When BiCuTeSe in R3m (temperature: 300, bands: hse06, doping: 20) is calculated with Boltzmann transport with scattering in proportion to the density of states (r2SCAN's bands fitted to HSE06's, with spin-orbit coupling), the thermoelectric power for 10²⁰ electrons/cm³ at room temperature assuming a relaxation time inversely proportional to the density of states is 12 μV/K and the p-type Seebeck coefficient S (10²⁰ cm⁻³, 300 K, DOS-proportional scattering) is 31 μV/K. When Ac2BiO2 in Cmce (temperature: 300, bands: hse06, doping: 20) is calculated with Boltzmann transport with scattering in proportion to the density of states (r2SCAN's bands fitted to HSE06's, with spin-orbit coupling), the thermoelectric power for 10²⁰ electrons/cm³ at room temperature assuming a relaxation time inversely proportional to the density of states is -200 μV/K and the p-type Seebeck coefficient S (10²⁰ cm⁻³, 300 K, DOS-proportional scattering) is 160 μV/K. We ran Boltzmann transport with scattering in proportion to the density of states (r2SCAN's bands fitted to HSE06's, with spin-orbit coupling) on Ba3Bi2O in Pbam (temperature: 300, bands: hse06, doping: 20) and found that its thermoelectric power for 10²⁰ electrons/cm³ at room temperature assuming a relaxation time inversely proportional to the density of states is -114 μV/K and its p-type Seebeck coefficient S (10²⁰ cm⁻³, 300 K, DOS-proportional scattering) is 63 μV/K. When Ir4Ge3Sb6Te3 in R-3 (temperature: 300, doping: 20) is calculated with scattering in proportion to the density of states in r2SCAN with spin-orbit coupling, the thermoelectric power for 10²⁰ electrons/cm³ at room temperature assuming a relaxation time inversely proportional to the density of states is 14 μV/K and the p-type Seebeck coefficient S (10²⁰ cm⁻³, 300 K, DOS-proportional scattering) is -15 μV/K. We ran scattering in proportion to the density of states in r2SCAN with spin-orbit coupling on CsCuPTeSe2 in P2_1/c (temperature: 300, doping: 20) and found that its thermoelectric power for 10²⁰ electrons/cm³ at room temperature assuming a relaxation time inversely proportional to the density of states is -99 μV/K and its p-type Seebeck coefficient S (10²⁰ cm⁻³, 300 K, DOS-proportional scattering) is 91 μV/K. When Hf4Te3Se5 in P3m1 (temperature: 300, bands: hse06, doping: 20) is calculated with Boltzmann transport with scattering in proportion to the density of states (r2SCAN's bands fitted to HSE06's, with spin-orbit coupling), the thermoelectric power for 10²⁰ electrons/cm³ at room temperature assuming a relaxation time inversely proportional to the density of states is -107 μV/K and the p-type Seebeck coefficient S (10²⁰ cm⁻³, 300 K, DOS-proportional scattering) is 42 μV/K. When CdAs2 in P41212 (temperature: 300, bands: hse06, doping: 20) is calculated with Boltzmann transport with scattering in proportion to the density of states (r2SCAN's bands fitted to HSE06's, with spin-orbit coupling), the thermoelectric power for 10²⁰ electrons/cm³ at room temperature assuming a relaxation time inversely proportional to the density of states is 53 μV/K and the p-type Seebeck coefficient S (10²⁰ cm⁻³, 300 K, DOS-proportional scattering) is 129 μV/K. We ran Boltzmann transport with scattering in proportion to the density of states (r2SCAN's bands fitted to HSE06's, with spin-orbit coupling) on ZrMoTe2S2 in P-3m1 (temperature: 300, bands: hse06, doping: 20) and found that its thermoelectric power for 10²⁰ electrons/cm³ at room temperature assuming a relaxation time inversely proportional to the density of states is -79 μV/K and its p-type Seebeck coefficient S (10²⁰ cm⁻³, 300 K, DOS-proportional scattering) is 17 μV/K.